First-principles data

* LaNiRuB2 (I-4m2), 99Ru Mössbauer spectrum: r²SCAN isomer shift at Ru nuclei with respect to a metallic Ru absorber 0.04 mm/s, quadrupolar coupling constant at the Ru nucleus 0.65 mm/s, Ru-site V_zz 8.44 ×10²¹ V/m², EFG asymmetry (Ru) 0.00
* Gd3Ru2Ge3 (Cmcm), Ru-99 Mossbauer data: r²SCAN isomer shift at Ru nuclei with respect to a metallic Ru absorber -0.39 mm/s, quadrupolar coupling constant at the Ru nucleus -0.41 mm/s, Ru-site V_zz -5.23 ×10²¹ V/m², EFG asymmetry (Ru) 0.47
* NiRu2IrAl4 (R-3m), Ru-99 Mossbauer data: r²SCAN isomer shift at Ru nuclei with respect to a metallic Ru absorber -0.42 mm/s, quadrupolar coupling constant at the Ru nucleus 0.04 mm/s, Ru-site V_zz 0.51 ×10²¹ V/m², EFG asymmetry (Ru) 0.00
* Nb14VRu (P4/mmm), Ru-99 Mossbauer data: r²SCAN isomer shift at Ru nuclei with respect to a metallic Ru absorber 0.05 mm/s, quadrupolar coupling constant at the Ru nucleus 0.14 mm/s, Ru-site V_zz 1.82 ×10²¹ V/m², EFG asymmetry (Ru) 0.00
* KTlRuBr6 (P-31c), 99Ru Mössbauer spectrum: r2SCAN+rVV10 isomer shift at Ru nuclei with respect to a metallic Ru absorber -0.75 mm/s, quadrupolar coupling constant at the Ru nucleus 0.02 mm/s, Ru-site V_zz 0.29 ×10²¹ V/m², EFG asymmetry (Ru) 0.00
* Mn2RuSn (I-4m2), Ru-99 Mossbauer data: r²SCAN isomer shift at Ru nuclei with respect to a metallic Ru absorber -0.48 mm/s, quadrupolar coupling constant at the Ru nucleus -0.02 mm/s
* Hg2Ru2O7 (Fd-3m), Ru-99 Mossbauer data: r²SCAN isomer shift at Ru nuclei with respect to a metallic Ru absorber 0.03 mm/s, quadrupolar coupling constant at the Ru nucleus -0.08 mm/s, Ru-site V_zz -1.02 ×10²¹ V/m², EFG asymmetry (Ru) 0.31
* CaRuSi (P4/nmm), Ru-99 Mossbauer data: r²SCAN isomer shift at Ru nuclei with respect to a metallic Ru absorber -0.33 mm/s, quadrupolar coupling constant at the Ru nucleus 0.77 mm/s, Ru-site V_zz 9.90 ×10²¹ V/m², EFG asymmetry (Ru) 0.00
* CaRuO4F (C2/m), Ru-99 Mossbauer data: r²SCAN isomer shift at Ru nuclei with respect to a metallic Ru absorber 0.76 mm/s, quadrupolar coupling constant at the Ru nucleus -1.11 mm/s, Ru-site V_zz -14.3 ×10²¹ V/m², EFG asymmetry (Ru) 0.12
* YVRu2 (P4/mmm), 99Ru Mössbauer spectrum: r²SCAN isomer shift at Ru nuclei with respect to a metallic Ru absorber -0.01 mm/s, quadrupolar coupling constant at the Ru nucleus 0.20 mm/s, Ru-site V_zz 2.59 ×10²¹ V/m², EFG asymmetry (Ru) 0.00
* MgRuSi (Fmmm), Ru-99 Mossbauer data: r²SCAN isomer shift at Ru nuclei with respect to a metallic Ru absorber -0.43 mm/s, quadrupolar coupling constant at the Ru nucleus 0.33 mm/s, Ru-site V_zz 4.27 ×10²¹ V/m², EFG asymmetry (Ru) 0.07
* LaNbRu (P4/nmm), Ru-99 Mossbauer data: r²SCAN isomer shift at Ru nuclei with respect to a metallic Ru absorber 0.32 mm/s, quadrupolar coupling constant at the Ru nucleus 0.18 mm/s, Ru-site V_zz 2.33 ×10²¹ V/m², EFG asymmetry (Ru) 0.00
* V3MoRu (C2/m), 99Ru Mössbauer spectrum: r²SCAN isomer shift at Ru nuclei with respect to a metallic Ru absorber 0.16 mm/s, quadrupolar coupling constant at the Ru nucleus -0.13 mm/s, Ru-site V_zz -1.63 ×10²¹ V/m², EFG asymmetry (Ru) 0.10
* LiRuCl2F4 (P-421m), Ru-99 Mossbauer data: r2SCAN+rVV10 isomer shift at Ru nuclei with respect to a metallic Ru absorber -0.03 mm/s, quadrupolar coupling constant at the Ru nucleus 0.04 mm/s
* La3Ru2Sn3 (C2/m), 99Ru Mössbauer spectrum: r²SCAN isomer shift at Ru nuclei with respect to a metallic Ru absorber -0.36 mm/s, quadrupolar coupling constant at the Ru nucleus 1.31 mm/s, Ru-site V_zz 17.0 ×10²¹ V/m², EFG asymmetry (Ru) 0.42
* Zr4RuIr3 (I4/mmm), 99Ru Mössbauer spectrum: r²SCAN isomer shift at Ru nuclei with respect to a metallic Ru absorber -0.14 mm/s, quadrupolar coupling constant at the Ru nucleus 0.08 mm/s, Ru-site V_zz 1.00 ×10²¹ V/m², EFG asymmetry (Ru) 0.00